Relaxed structures from a DFT study of the reaction HCOOH* → COOH* + H* on Mo(321) precovered with 5.4 I per nm²

They can include metastable forms and reference structures, such as a clean host or a free molecule. Learned potentials proposed many of the starting structures, and made any amorphous part.

A slab (I6Mo66), relaxed in rev-vdW-DF2 with the first 30 atoms held:
72
Lattice="9.9571 0 0 -1.9914 11.1768 0 0 0 25" pbc="T T F"
Mo 0 0 6
Mo 7.966 1.863 6
Mo 5.974 3.726 6
Mo 3.983 5.588 6
Mo 1.991 7.451 6
Mo 0 9.314 6
Mo 2.987 0.532 6.841
Mo 0.996 2.395 6.841
Mo 8.961 4.258 6.841
Mo 6.97 6.121 6.841
Mo 4.978 7.983 6.841
Mo 2.987 9.846 6.841
Mo 5.974 1.065 7.683
Mo 3.983 2.927 7.683
Mo 1.991 4.79 7.683
Mo 0 6.653 7.683
Mo 7.966 8.516 7.683
Mo 5.974 10.379 7.683
Mo 8.961 1.597 8.525
Mo 6.97 3.46 8.525
Mo 4.978 5.322 8.525
Mo 2.987 7.185 8.525
Mo 0.996 9.048 8.525
Mo -0.996 10.911 8.525
Mo 3.983 0.266 9.366
Mo 1.991 2.129 9.366
Mo 0 3.992 9.366
Mo 7.966 5.854 9.366
Mo 5.974 7.717 9.366
Mo 3.983 9.58 9.366
Mo 6.986 0.804 10.216
Mo 4.986 2.677 10.225
Mo 2.998 4.524 10.22
Mo 1.022 6.387 10.225
Mo -0.963 8.244 10.211
Mo 6.98 10.112 10.199
Mo 0.041 10.628 11.05
Mo 0.042 1.314 11.062
Mo 8.008 3.175 11.052
Mo 6.011 5.035 11.074
Mo 4.028 6.896 11.081
Mo 2.043 8.765 11.059
Mo 4.996 0.002 11.834
Mo 3.005 1.851 11.932
Mo 1.01 3.728 11.886
Mo -0.954 5.581 11.904
Mo 6.988 7.442 11.875
Mo 5.007 9.326 11.898
Mo 7.957 0.519 12.747
Mo -0.008 7.919 12.736
Mo 7.974 9.794 12.707
Mo 5.991 2.314 12.759
Mo 3.988 4.186 12.806
Mo 2.038 6.075 12.772
Mo 0.947 1.138 13.503
Mo 8.93 2.932 13.462
Mo 7.009 4.765 13.451
Mo 5.051 6.775 13.498
Mo 2.966 8.594 13.501
Mo 0.997 10.387 13.464
Mo 4.008 1.476 14.305
Mo 0.013 5.26 14.34
Mo 7.964 7.248 14.298
Mo 6.015 9.005 14.306
Mo 3.947 10.926 14.313
Mo 1.865 3.415 14.354
I 5.083 4.771 15.456
I -1.03 10.104 15.464
I 2.04 6.959 15.599
I 2.68 2.173 16.733
I 8.577 5.965 16.738
I 5.007 10.085 16.724
